Calculated properties

At the r2SCAN level, a Zn atom (neighbours O at 1.90, 1.92, 2.04 and 2.20 Å; nearest metal Zn at 2.90 Å; 3.39 Å from the defect) at an O vacancy (charge +2; the missing O was bonded to 1 In, 2 Ga and 1 Zn; nearest metals Ga at 2.1 Å, Ga at 2.3 Å, In at 2.7 Å, Ga at 3.0 Å and Zn at 3.0 Å) in amorphous In-Ga-Zn oxide (In:Ga:Zn = 2:1:1) (remark: not checked against measurements; a learned potential made the glass; includes a lasting rearrangement of the glass; without the cell's charged background, about 0.2 eV higher per unit of positive charge; with the core hole its sign may differ) shows an initial-state chemical shift of the Zn 1s binding energy from its mean in the defect-free film of 0.47 eV and an initial-state zinc 1s core-electron binding energy minus that of the same atom without the defect of 0.40 eV. At the r2SCAN level, a Zn atom (bonded to 4 O; 3.78 Å from the defect) at an O vacancy (charge 0; the missing O was bonded to 3 Ga; nearest metals Ga at 1.5 Å, Ga at 1.9 Å, Ga at 2.2 Å, Ga at 3.1 Å and Zn at 3.4 Å) in amorphous GaZnO_x (Ga/Zn = 2/1) (remark: not checked against measurements; a learned potential made the glass; includes a lasting rearrangement of the glass; with the core hole its sign may differ) shows an initial-state chemical shift of the Zn 1s binding energy from its mean in the defect-free film of 0.12 eV and an initial-state zinc 1s core-electron binding energy minus that of the same atom without the defect of 0.07 eV. At the r2SCAN level, a Zn atom (bonded to 5 O; 3.58 Å from the defect) at an O vacancy holding one H (charge -1; as H on metal; the missing O was bonded to 1 In and 3 Zn; nearest metals In at 1.5 Å, Zn at 1.8 Å, Zn at 1.9 Å, Zn at 2.2 Å and In at 3.3 Å) in amorphous In-Zn oxide (In:Zn = 1:3) (remark: not checked against measurements; a learned potential made the glass; it may ionize in a larger cell; metals trap two of the electrons, and in HSE06 such forms are almost never as stable as charge +1; without the cell's charged background, about 0.2 eV higher per unit of positive charge; with the core hole its sign may differ) shows an initial-state chemical shift of the Zn 1s binding energy from its mean in the defect-free film of 0.11 eV and an initial-state zinc 1s core-electron binding energy minus that of the same atom without the defect of -0.22 eV. According to r2SCAN, a Zn atom (bonded to 4 O; 3.29 Å from the defect) at an O vacancy holding one H (charge -1; as H on metal; the missing O was bonded to 1 Ga and 2 Zn; nearest metals Ga at 1.5 Å, Zn at 1.5 Å, Zn at 1.9 Å, Zn at 3.1 Å and Zn at 3.2 Å) in amorphous GaZnO_x (Ga/Zn = 1/5) (remark: not checked against measurements; a learned potential made the glass; it may ionize in a larger cell; metals trap two of the electrons, and in HSE06 such forms are almost never as stable as charge +1; without the cell's charged background, about 0.2 eV higher per unit of positive charge; with the core hole its sign may differ) has an initial-state chemical shift of the Zn 1s binding energy from its mean in the defect-free film of -0.78 eV and an initial-state zinc 1s core-electron binding energy minus that of the same atom without the defect of -0.02 eV. At the r2SCAN level, a Zn atom (bonded to 4 O; 2.44 Å from the defect) at interstitial H (charge +1; as a hydroxyl; nearest metals Ga at 2.4 Å, Ga at 2.4 Å, Zn at 2.4 Å, Ga at 2.8 Å and Zn at 3.1 Å) in amorphous multicomponent oxide with In, Ga and Zn cations in a mole ratio of 1:4:1 (remark: not checked against measurements; a learned potential made the glass; without the cell's charged background, about 0.2 eV higher per unit of positive charge; with the core hole its sign may differ) shows an initial-state chemical shift of the Zn 1s binding energy from its mean in the defect-free film of 0.64 eV and an initial-state zinc 1s core-electron binding energy minus that of the same atom without the defect of 0.15 eV. At the r2SCAN level, a Zn atom (bonded to 4 O; 2.96 Å from the defect) at interstitial H (charge -1; as a hydroxyl; nearest metals Ga at 2.3 Å, Zn at 2.3 Å, Zn at 2.6 Å, Zn at 2.7 Å and Zn at 2.8 Å) in amorphous In-Ga-Zn oxide (In:Ga:Zn = 1:3:6) (remark: not checked against measurements; a learned potential made the glass; metals trap two of the electrons, and in HSE06 such forms are almost never as stable as charge +1; without the cell's charged background, about 0.2 eV higher per unit of positive charge; with the core hole its sign may differ) shows an initial-state chemical shift of the Zn 1s binding energy from its mean in the defect-free film of -0.04 eV and an initial-state zinc 1s core-electron binding energy minus that of the same atom without the defect of -0.07 eV. At the r2SCAN level, a Zn atom (bonded to 4 O; 3.68 Å from the defect) at interstitial H (charge +1; as a hydroxyl; nearest metals Ga at 2.5 Å, In at 2.6 Å, In at 2.7 Å, Ga at 2.9 Å and Zn at 3.0 Å) in amorphous In-Ga-Zn oxide (In:Ga:Zn = 1:1:2) (remark: not checked against measurements; a learned potential made the glass; without the cell's charged background, about 0.2 eV higher per unit of positive charge; with the core hole its sign may differ) shows an initial-state chemical shift of the Zn 1s binding energy from its mean in the defect-free film of 0.07 eV and an initial-state zinc 1s core-electron binding energy minus that of the same atom without the defect of 0.20 eV. At the r2SCAN level, a Zn atom (bonded to 5 O; 2.61 Å from the defect) at an O vacancy holding two H (charge +2; as one H on metal and a hydroxyl; the missing O was bonded to 3 In and 1 Zn; nearest metals In at 2.0 Å, Zn at 2.3 Å, In at 2.4 Å, In at 2.8 Å and Zn at 2.8 Å) in amorphous multicomponent oxide with In, Ga and Zn cations in a mole ratio of 2:1:3 (remark: not checked against measurements; a learned potential made the glass; without the cell's charged background, about 0.2 eV higher per unit of positive charge; with the core hole its sign may differ) shows an initial-state chemical shift of the Zn 1s binding energy from its mean in the defect-free film of -0.34 eV and an initial-state zinc 1s core-electron binding energy minus that of the same atom without the defect of 0.23 eV. At the r2SCAN level, a Zn atom (bonded to 4 O; 3.28 Å from the defect) at an O vacancy holding one H (charge +1; as H on metal; the missing O was bonded to 2 Ga and 1 Zn; nearest metals Ga at 1.6 Å, Ga at 2.0 Å, Zn at 2.5 Å, Zn at 3.1 Å and Zn at 3.3 Å) in amorphous GaZnO_x (Ga/Zn = 1/1) (remark: not checked against measurements; a learned potential made the glass; without the cell's charged background, about 0.2 eV higher per unit of positive charge; with the core hole its sign may differ) shows an initial-state chemical shift of the Zn 1s binding energy from its mean in the defect-free film of 0.42 eV and an initial-state zinc 1s core-electron binding energy minus that of the same atom without the defect of 0.52 eV. According to r2SCAN, a Zn atom (bonded to 6 O; to 5 O without the defect; 2.23 Å from the defect) at an O vacancy (charge +2; the missing O was bonded to 1 In, 2 Ga and 1 Zn; nearest metals In at 2.0 Å, Ga at 2.0 Å, Zn at 2.2 Å, Ga at 2.4 Å and Ga at 3.4 Å) in amorphous In-Ga-Zn oxide (In:Ga:Zn = 2:3:1) (remark: not checked against measurements; a learned potential made the glass; includes a lasting rearrangement of the glass; without the cell's charged background, about 0.2 eV higher per unit of positive charge; with the core hole its sign may differ) has an initial-state chemical shift of the Zn 1s binding energy from its mean in the defect-free film of -0.22 eV and an initial-state zinc 1s core-electron binding energy minus that of the same atom without the defect of -0.38 eV. According to r2SCAN, a Zn atom (bonded to 4 O; 2.81 Å from the defect) at an O vacancy (charge +2; the missing O was bonded to 2 In and 2 Zn; nearest metals Zn at 2.1 Å, In at 2.2 Å, In at 2.6 Å, Zn at 2.8 Å and Zn at 3.1 Å) in amorphous multicomponent oxide with In, Ga and Zn cations in a mole ratio of 5:1:6 (remark: not checked against measurements; a learned potential made the glass; without the cell's charged background, about 0.2 eV higher per unit of positive charge; with the core hole its sign may differ) has an initial-state chemical shift of the Zn 1s binding energy from its mean in the defect-free film of 0.55 eV and an initial-state zinc 1s core-electron binding energy minus that of the same atom without the defect of 0.52 eV. According to r2SCAN, a Zn atom (bonded to 4 O; 3.38 Å from the defect) at an O vacancy (charge +2; the missing O was bonded to 2 In and 1 Ga; nearest metals Ga at 1.7 Å, In at 2.1 Å, In at 2.3 Å, In at 3.2 Å and Ga at 3.3 Å) in amorphous multicomponent oxide with In, Ga and Zn cations in a mole ratio of 3:1:1 (remark: not checked against measurements; a learned potential made the glass; without the cell's charged background, about 0.2 eV higher per unit of positive charge; with the core hole its sign may differ) has an initial-state chemical shift of the Zn 1s binding energy from its mean in the defect-free film of -0.49 eV and an initial-state zinc 1s core-electron binding energy minus that of the same atom without the defect of -0.01 eV.